First-principles data

Li<sub>2</sub>SnTeO<sub>6</sub> [Pnn2, no. 34]
functional: r²SCAN
share of Sn s in the conduction edge: 13.9 %